- Sc2Hf2CoIrCu2 (P-4m2): RPA@r2SCAN (remark: doubtful: it includes the strain energy of another functional's geometry) enthalpy of mixing ΔH_mix from the F-43m end members ScHfIrCu and ScHfCoCu 2.933 meV atom⁻¹